Task: estimate the r2SCAN+rVV10 result for fluorinated hexagonal La2O3(0001) with F in a reconstructed form, loaded with 6.7 HF molecules per nm² (1.20 nm² cell) (remark: a rebuilt layer, which a real surface needn't reach).
Answer: vacuum-referenced VBM of the slab's upper half -6.22 eV and local LUMO energy in the slab's upper half (vacuum level as zero) -1.04 eV

Task: estimate the LAK on r2SCAN geometries result for an O atom (bonded to 2 In and 1 Ga; 2.77 Å from the defect) at an O vacancy holding two H (charge 0; as two H on metals; the missing O was bonded to 2 In and 2 Ga; nearest metals Ga at 2.2 Å, Ga at 2.2 Å, In at 2.3 Å, In at 2.8 Å and In at 3.4 Å) in amorphous In-Ga oxide (In:Ga = 1:1) (remark: such values missed their lab check; a learned potential made the glass; the sign means little, as η is near 1).
Answer: ¹⁷O quadrupolar coupling constant C_Q -4.17 MHz

Q: What does optB86b-vdW on r2SCAN geometries give for dissolved Cr in HfN (space group Fm-3m) (rich limits set by the pure elements or spontaneous vacancies, ignoring other compounds) (remark: not checked against measurements)?
A: The activation energy for interstitial diffusion at equilibrium under Hf-rich conditions, referenced to the most stable site is 6.14 eV and the activation energy for interstitial diffusion at equilibrium under N-rich conditions, referenced to the most stable site is 7.80 eV.

Q: What does r2SCAN+rVV10 give for the reaction SiH3* → SiH2* + H* (decomposition of an adsorbed fragment; the group's H moves to a surface Si atom that is three or more bonds from its site, and its Si atom bonds to a surface Si atom that is two bonds from its site) at the two atoms of one dimer (Si-SiH3 and Si-H) on otherwise clean Si(001)-2×1, strained by −1.5% in its plane (2.29 nm² cell) (remark: this method missed its lab check on barriers; a bare dimer is flat rather than buckled in some state; a spin crossing wasn't calculated; its electronic state is in doubt)?
A: The E_a is 0.98 eV and the backward reaction barrier is 1.66 eV.

Q: What does r2SCAN on r2SCAN+rVV10 geometries give for a surface Zr atom (bonded to 6 O, and to I of the adsorbate; 1.5 Å below the adsorbate-free surface's top heavy atom; one of 2 alike) beside intact adsorbed HfI4 on hydroxylated (-111) surface of monoclinic ZrO2 with 4.5 bridging OH groups per nm² (coverage 0.75 per nm²) (remark: a bond of the surface opens)?
A: The Bader charge on Zr in the ground state is 2.62 e, the final-state Bader charge of Zr, including the core-hole charge is 2.63 e and the initial-state Zr 3d5/2 CLS range over like atoms (max − min) is 0.05 eV.

Q: What does r2SCAN+rVV10 give for the point defect Mn_i in wurtzite CdS (remark: a lower state may be missing)?
A: The number of unpaired spins in charge state +2 is 5, the number of unpaired spins in charge state +1 is 4, the local magnetic moment on the Mn atom in charge state +2, within its PAW sphere is 4.39 μB and the local magnetic moment on the Mn atom in charge state +1, within its PAW sphere is 3.83 μB.

Task: estimate the r2SCAN on HSE06 geometries result for a vanadium dopant on an aluminum site in AlN (charge +1, spin 1/2, about Cs symmetry, nucleus: Al with 4 N at 1.87 to 1.92 Å, 3.14 Å from the atom with the most spin, mean of 2 alike) (remark: sensitive to the k-mesh; the isotropic part lacks core polarization).
Answer: isotropic ²⁷Al HFCC 13.1 MHz and ²⁷Al dipolar hyperfine coupling b (A_∥ = a_iso + 2b) 1.20 MHz

Task: estimate the harmonic transition-state theory on RPBE//rev-vdW-DF2 result for the elementary step MoOCl4* + SiI3* → MoOCl3* + SiClI3* on Si-terminated Mo5Si3(110) (remark: a much lower path may exist; the path's real top is probably higher; only an estimate, as no saddle converged).
Answer: log10 of the forward rate coefficient in s⁻¹ per surface site at 200 °C, for unit coverages of the reactants -4.1, log10 of the forward rate coefficient in s⁻¹ per surface site at 300 °C, for unit coverages of the reactants -0.9 and log10 of the forward rate coefficient in s⁻¹ per surface site at 400 °C, for unit coverages of the reactants 1.3

Task: estimate the ωB97M-V/SMD//B3LYP-D4 with no outer waters result for [Fe(H2O)6]³⁺(aq) + C9H6NO⁻(aq) ⇌ [Fe(C9H6NO)(H2O)4]²⁺(aq) + 2 H2O (ligand, in any protonation state: 8-hydroxyquinolinate) (remark: this method missed its lab check; the method's mean absolute error on like measurements is 9.3 log units; a ligand is largely a radical, so the oxidation state is only formal).
Answer: log10 of the complex formation constant at 25 °C 30.0 and standard free energy of reaction (ΔG°_r, 25 °C) -171.3 kJ/mol

Task: estimate the HSE06 result for an O vacancy with added F near the interface of Al2O3 on InAs(001) terminated by In (0.4 Å into the amorphous Al2O3 from interface 1, the upper cation-terminated (001) face of InAs against Al2O3) (remark: one site in one model; includes a wider rearrangement of the stack; a lower structure may be missing; not checked against measurements).
Answer: passivation reaction energy E_r (products minus reactants) using F2 molecules as the reference, with the Fermi level halfway between the InAs band edges -4.68 eV and energy of passivation by HF with release of 1/2 H2 (exothermic if negative), Fermi level at mid-gap of InAs -1.78 eV

Task: estimate the rev-vdW-DF2 result for N-terminated ε-TaN(10-11) with one Ta atom 3.7 Å below the surface replaced by Ru (remark: this method missed its lab check on pure metals).
Answer: substitutional formation energy E_form (Ru supplied by solid ruthenium, Ta removed to solid tantalum) 4.32 eV

Task: estimate the RPBE on rescaled rev-vdW-DF2 geometries result for one Rh-for-Si substitution 1.5 Å deep in IrSi(011) with Si termination (axes b < a < c) (remark: the same calculation in rev-vdW-DF2 missed its lab check on pure metals; a whole plane shifted sideways, so it may depend on the slab's size).
Answer: substitutional formation energy E_form (Rh supplied by solid rhodium, Si removed to solid silicon) 2.46 eV

Q: What does r2SCAN+rVV10 give for layered hexagonal (held flat) AlN with Zn on 8.33% of the cation sites and Hf on 8.33% of the cation sites (clamped to the wurtzite phase's (0001) plane at -1% biaxial strain, one quasi-random Al40Zn4Hf4N48 cell)?
A: The cell volume per cation is 19.46 Å^3, the c-to-a ratio is 1.466 and the (σ_xx + σ_yy)/2 with z along the plane normal, tensile positive is -35.4 GPa.

Q: What does r2SCAN+rVV10 give for Mn6 cluster adsorbed on clean MgO(100) (lowest heaped or upright form)?
A: The minimum Mn-Mn interatomic distance in the cluster is 2.53 Å, the closest contact with a surface O atom is 2.02 Å, the net atomic charge summed over the cluster, Bader method is -0.14 e, the total Hirshfeld spin moment of the cluster is 0.6 μB and the E_adh (vs. isolated cluster at its as-adsorbed geometry, positive if bound) is 3.99 eV.

Q: What does r²SCAN give for an O vacancy with added H and Cl near the interface of SiO2 on Si(001) (model 2) (0.8 Å into the Si from interface 1) (remark: one site in one model; this method missed its lab check)?
A: The r(Si-H) at charge 0 is 1.501 Å, the silicon–hydrogen harmonic stretching wavenumber, charge state 0 is 2086 1/cm, the anharmonic Si–H stretching frequency, charge state 0 is 2006 1/cm, the harmonic Si-D stretch wavenumber at charge state 0 is 1501 1/cm and the anharmonic Si-D stretch wavenumber at charge state 0 is 1459 1/cm.

Q: What does r²SCAN give for P-site Ga in the core of the 30° P-core Shockley partial in BP (space group F-43m, #216) (Burgers vector 1/6⟨112⟩, line along ⟨110⟩, glide plane (111), core structure: glide set, with its core atoms paired along the line, one defect per 12.8 Å of line)?
A: The nearest-neighbor distance of Ga in bulk, q = -1 is 2.05 Å, the Lowdin charge of Ga, bulk defect in charge state -1 is 0.27 e and the m_Hirshfeld(Ga) in the bulk, q = -1 is 0.16 μB.